First-principles data

compound & space group & case & theory & remark & result \\
\hline
ordered SrCd$_{0.5}$Zn$_{0.5}$OSe & P3m1, #156 & - & BLYP & - & cell volume per atom 23.2 A^3/atom \\
MoSnSSe$_{3}$ & Cm, #8 & - & PBEsol+DMFT & - & max. long-lived d moment (PM state) 0.390 Bohr magnetons; largest instantaneous d-shell magnetic moment 1.877 Bohr magnetons; mass enhancement factor 1.216 \\
TaMoTe4 & Amm2 & - & revTPSS & - & computed band-gap energy 0.00 eV \\
ScP (scandium phosphide) & P-6m2, #187 & +1.5% uniaxial strain along [11-20] & CHGNet 0.3.0 (machine-learned potential) & - & strain energy E$_{s}$ 1.233 meV/atom; axial stress under uniaxial loading (tensile positive) 1.310 GPa \\
LuSbO$_{4}$ & I4$_{1}$/amd, #141 & on the lattice of LuVO4 & HSE06+BSE & - & index of refraction at 589 nm (excitons included) 1.997 \\
La$_{3}$CuPbS$_{7}$ (lanthanum copper lead sulfide) & P6$_{3}$, #173 & - & SevenNet-0 (machine-learned potential) & - & elastic stiffness c44 20.19 GPa; VRH Poisson's ratio 0.328; longitudinal wave speed c$_{L}$ in a polycrystal 3.498 km s⁻¹; transverse acoustic velocity v$_{T}$ in polycrystalline form 1.771 km s⁻¹; elastic Debye temperature θ$_{D}$ 203.9 K \\
ordered Hf$_{0.25}$Zr$_{0.25}$Ti$_{0.5}$PdCuAl & I-42m, #121 & - & TASK & - & DOS near E$_{F}$ (about ±0.4 eV) 0.397 states/eV per atom \\
CuAuBi$_{2}$Te$_{6}$ (copper gold bismuth telluride) & Cm, #8 & +1.6% uniaxial strain along [001] & DFT-PBEsol & - & strain energy E$_{s}$ 1.040 meV/atom; axial stress under uniaxial loading (tensile positive) 0.647 GPa \\
Cu$_{2}$SrSnSe$_{4}$ (copper strontium tin selenide) & I-42m, #121 & - & mBJ & - & computed E$_{g}$ (direct) 0.802 eV \\
Sr2PtLi & R3m & - & DFT-r2SCAN & - & DOS near E$_{F}$ (about ±0.2 eV) 0.640 states/eV per atom \\
SrAsH & R3m & - & DFT-r2SCAN & - & computed band-gap energy 0.99 eV \\
KScBi$_{2}$O$_{6}$ (potassium scandium bismuth oxide) & R3, #146 & R3 order with 38% unlike pairs & DFT-HSE06 & - & relative energy vs. the R3 ordering with 100% heteroatomic pairs -7.654 meV/atom \\
ordered Ba$_{0.5}$Sr$_{0.5}$In$_{2}$O$_{4}$ & P1, #1 & - & DFT-PBEsol & doubtful & orientationally averaged effective hole mass (harmonic average) 2.249 mₑ \\
RuTi$_{2}$O$_{6}$ (ruthenium titanium oxide) & P312, #149 & +1.5% biaxial strain in the (0001) plane & DFT-r2SCAN & - & DOS near E$_{F}$ (about ±0.2 eV) 0.311 states/eV per atom; spin polarisation near the Fermi level -99.93 %; maximum spin magnetic moment on a single atom 1.385 Bohr magnetons; strain energy E$_{s}$ 5.043 meV/atom; avg. in-plane stress (+ = tension) 5.384 GPa \\
ordered Ga$_{0.2}$Al$_{0.8}$As$_{0.8}$Sb$_{0.2}$ & Imm2, #44 & - & LC-ωPBE & doubtful: the k-mesh, or the interpolation on it, may be too coarse & computed E$_{g}$ (direct) 7.293 eV \\
Hf$_{2}$AlSi$_{2}$ (hafnium aluminum silicide) & Immm, #71 & - & SCAN & - & DOS near E$_{F}$ (about ±0.2 eV) 0.386 states/eV per atom \\